Within r²SCAN, Ir4YCa [F-43m] is found to have a density of states within about 0.2 eV of the Fermi level of 0.858 states/eV per atom, a shear modulus (Hill average) of 76.59 GPa, a Young's modulus (Hill average) of 203.6 GPa, an elastic constant C11 of 279.0 GPa, an elastic constant C12 of 158.1 GPa and an elastic constant C44 of 89.71 GPa.